First-principles data

Crystal  Space group  System  Functional  Pt displacement from the ideal lattice site [Å]
indium gallium zinc oxide (ZnInGaO4)  R3m  Pt substituting for Ga (PtGa), ordered model, q = -1, Pt relaxed off-site  r2SCAN  0.51